Calculated properties

r2SCAN+rVV10 run on one Bi atom on free-standing monolayer h-BN with a V_B + 3 O complex (single B vacancy, 3 rim atoms replaced by O), at the relaxed adatom position finished: Bader charge of Bi = 0.04 e, Hirshfeld moment of Bi = 2.82 μB, net spin moment = 3 μB, shortest Bi-O distance = 3.65 Å
r2SCAN ΔSCF run on amorphous GaZnO_x (Ga/Zn = 5/1), hydroxyl's O at interstitial H (charge +1) (remark: a learned potential made the glass; without the cell's charged background, about 0.2 eV higher per unit of positive charge; some sites include a lasting rearrangement of the glass) finished: core-level O 1s binding-energy shift (relative to its element's mean in the defect-free film, mean over 8 sites) = 1.28 eV, core-level O 1s binding-energy shift (relative to its element's mean in the defect-free film, lowest of 8 sites) = 0.77 eV, core-level O 1s binding-energy shift (relative to its element's mean in the defect-free film, highest of 8 sites) = 1.72 eV
ωB97M-V//ωB97X-D3(BJ) run on dissociative (e,2e) ionization of gas-phase GaH2(NH2) to NH2⁺ and neutral GaH2 (remark: not checked against measurements) finished: thermochemical threshold energy at 0 K = 15.07 eV
RPBE//r2SCAN+rVV10 run on bare W(110), reaction C3H9Si* + H2O → C3H10Si + OH* at a full inhibitor layer of chlorotrimethylsilane (bound by SiMe3Cl → SiC3H9* + Cl*; 2.0 per nm²), 1.48 nm² cell (remark: r2SCAN+rVV10 missed its lab check on layers' densities and losses) finished: reaction energy (from the separated reactants to the separated products) = -0.89 eV
DD-PBE0 on HSE06 geometries run on bixbyite In2O3 (space group No. 206), Ti(In)–O(i) pair, charge 0, spin 1/2, on the In site with 6 O at a mean 2.19 Å, about C1 symmetry, nucleus: Ti with 7 O at 1.85 to 2.23 Å, part of the defect, 1.85 Å from the atom with the most spin (remark: not checked against measurements; this charge is never the stable one) finished: quadrupole coupling eQVzz/h of ⁴⁷Ti = -38.6 MHz
CCSD(T)//ωB97X-D3(BJ) run on gas-phase dissociative ionization e⁻ + AgCl(CNMe) → Ag(CNMe)⁺ + Cl + 2 e⁻, CNMe: methyl isocyanide (remark: not checked against measurements) finished: thermochemical threshold energy at 0 K = 9.97 eV
r²SCAN run on beta-Ga2O3, Rh(Ga), minimum-energy configuration at every charge state (remark: the supercell may bias an open shell's anisotropy; not checked against measurements) finished: lowest principal value of the elastic dipole (positive if it expands the crystal) (charge +1, Fermi level at the valence band top) = 0.4 eV, middle principal value of the elastic dipole (positive if it expands the crystal) (charge +1, Fermi level at the valence band top) = 2.3 eV, highest principal value of the elastic dipole (positive if it expands the crystal) (charge +1, Fermi level at the valence band top) = 3.2 eV
ωB97M-V//ωB97X-D3(BJ) run on the gas-phase dissociative electron attachment e⁻ + BCl2Br → BClBr⁻ + Cl (remark: not checked against measurements) finished: thermochemical threshold energy at 0 K = 3.57 eV